rhombohedral Ti4C2Ge (R3m) was studied in rev-vdW-DF2 (remark: doubtful), where its N(E) within ~0.2 eV of EF equals 0.610 states/eV per atom.
Within DFT (LDA), trigonal PtReSe4 (P3m1) (at a pressure of 1.5 GPa) is found to have a N(E) within ~0.2 eV of EF of 0.618 states/eV per atom, a spin polarization near the Fermi level of 60.53 % and a largest single-site spin moment (m_max) of 0.709 μB.